Calculated properties

Ba3Sn2O7 (No. 65), +2% biaxial strain in the (001) plane / MACE-MPA-0+D3(BJ) (machine-learned potential) / V/N 16.4 A^3/atom
Pd3Te2 (R32) / DFT-PBEsol / V/N 20.8 A^3/atom
MgZn4Se2Te3 (No. 160), +2% uniaxial strain along [1-100] / HSE12 / V/N 27.6 A^3/atom
NaGaSTe (Cc) / DFT-PBEsol / V/N 27.2 A^3/atom
YInP2O8 (No. 119) / DFT-PBEsol / V/N 11.5 A^3/atom
TiMoN (No. 129) / HISS / V/N 11.5 A^3/atom
BaPbHgO2Br2 (Cm) / r2SCAN+rVV10 / V/N 24.5 A^3/atom
CoPtNi2 (No. 123) / DFT (LDA) / V/N 11.4 A^3/atom
LuH2S2Cl (No. 11) / PET-MAD-S 1.6 (machine-learned potential) / V/N 18.2 A^3/atom
NbZr2CN2 (I4mm) / r2SCAN+SOC / V/N 11.9 A^3/atom
MgAg2SnS4 (No. 82) / DFT-r2SCAN / V/N 23.8 A^3/atom
Y2GaAl (P4/mmm) / optB88-vdW / V/N 23.1 A^3/atom
BaSrAg2P2 (No. 164), -2.4% biaxial strain in the (0001) plane / DFT-HSE06 / V/N 24.0 A^3/atom
AgH (No. 194) / DFT-HSE06 / V/N 10.6 A^3/atom
HfMo2VC4 (No. 139) / DFT-r2SCAN / V/N 10.5 A^3/atom
Rb2AgBi (No. 63) / DFT-PBEsol / V/N 38.3 A^3/atom